Simulation summary

formula; symmetry; method; formation energy [eV/atom]
orthorhombic Ba4SSeTe2; Pmm2, no. 25; PBEsol; -1.9